Computed values

* amorphous Ni$_{50}$Zr$_{50}$ with one Ni atom replaced by Au, avg. over sites: PBEsol on r²SCAN geometries (remark: the same calculation in r2SCAN missed its lab check; a learned potential made the glass; only 1 site gave a value; sites were chosen for an easy hop of the host's atom) Q − Q$_{self}$ for the vacancy hop, with Ni as the self-diffusing atom (barrier difference less binding) -0.05 eV
* amorphous Ni$_{55}$W$_{45}$ with one Ni atom replaced by Ir, avg. over sites: RPBE on r²SCAN geometries (remark: the same calculation in r2SCAN missed its lab check; a learned potential made the glass; sites were chosen for an easy hop of the host's atom) Q − Q$_{self}$ for the vacancy hop, with Ni as the self-diffusing atom (barrier difference less binding) 0.06 eV
* amorphous Ni$_{50}$Ta$_{50}$ with one Ni atom replaced by Mo, avg. over sites: PBEsol on r²SCAN geometries (remark: the same calculation in r2SCAN missed its lab check; a learned potential made the glass; only 1 site gave a value; sites were chosen for an easy hop of the host's atom) Q − Q$_{self}$ for the vacancy hop, with Ni as the self-diffusing atom (barrier difference less binding) -0.06 eV
* W on Ni's site in amorphous Ni50Ta50, mean over sites: RPBE on r²SCAN geometries (remark: the same calculation in r2SCAN missed its lab check; a learned potential made the glass; only 1 site gave a value; sites were chosen for an easy hop of the host's atom) Q − Q$_{self}$ for the vacancy hop, with Ni as the self-diffusing atom (barrier difference less binding) 0.17 eV
* amorphous Ni$_{60}$Nb$_{40}$ with one Ni atom replaced by Ir, avg. over sites: PBEsol on r²SCAN geometries (remark: the same calculation in r2SCAN missed its lab check; a learned potential made the glass; only 2 sites gave a value; sites were chosen for an easy hop of the host's atom) Q − Q$_{self}$ for the vacancy hop, with Ni as the self-diffusing atom (barrier difference less binding) -0.02 eV